BaSrGa4O8 (space group P-31m) / r²SCAN+D4 / electron effective mass: 0.36 electron masses
Zn2SiTe4 (space group I-42m, No. 121) / PBEsol / electron effective mass: 0.53 electron masses
In3Ga2P3As2 (space group R3m, No. 160) / HLE17 (remark: doubtful: the gap is so narrow that the bands may be inverted) / electron effective mass: 0.05 electron masses
Pb6SnS7 (space group R-3m, No. 166) / r2SCAN (remark: doubtful) / electron effective mass: 0.17 electron masses
CsRbBr2F2 (space group I4mm, No. 107) / LDA / electron effective mass: 1.09 electron masses
Ca3CdF4Cl4 (space group Pm) / HSE06+D3(BJ) / electron effective mass: 0.61 electron masses
CdSiF6 (space group R-3) / PBEsol / electron effective mass: 0.59 electron masses
Li2HgS2 (space group I4/mmm, No. 139) / r2SCAN / electron effective mass: 0.40 electron masses
Ac4SeS3Cl4 (space group P-43m, No. 215) / PBEsol / electron effective mass: 0.63 electron masses
Ag3NbS4 (space group P-43m, No. 215) / r2SCAN / electron effective mass: 1.37 electron masses
KNaCu2TeSe (space group C2/m, No. 12) / HLE17 / electron effective mass: 0.17 electron masses
TiSi5C6 (space group P3m1) / HSE06 / electron effective mass: 1.05 electron masses
Ba2La2O2Se3 (space group C2/m, No. 12) / HSE06 / electron effective mass: 0.61 electron masses
NaSc2BiO6 (space group R3, No. 146) / r2SCAN / electron effective mass: 0.73 electron masses
Mg3Zn2Se5 (space group I-4m2, No. 119) / r2SCAN / electron effective mass: 0.18 electron masses
Ag3TaSSe3 (space group R3m, No. 160) / HLE17 / electron effective mass: 1.74 electron masses
Sr2ZnO2Br2 (space group C2/m, No. 12) / AM05 / electron effective mass: 0.35 electron masses
InGa4As2P3 (space group R3m, No. 160) / r2SCAN / electron effective mass: 0.10 electron masses
K3SeO4H (space group P-43m) / LDA / electron effective mass: 1.93 electron masses
As3PSe6 (space group Pm, No. 6) / r2SCAN (remark: doubtful: the gap is so narrow that the bands may be inverted) / electron effective mass: 0.14 electron masses
MgLa2ZrO6 (space group R-3, No. 148) / PBEsol / electron effective mass: 2.12 electron masses
Al2TeSe (space group R3m, No. 160) / LDA (remark: doubtful) / electron effective mass: 0.37 electron masses
Rb2PoCl6 (space group Fm-3m, No. 225) / r²SCAN+SOC / electron effective mass: 1.46 electron masses
Ca2MgS3 (space group Immm, No. 71) / v2-sregTM (remark: doubtful) / electron effective mass: 0.43 electron masses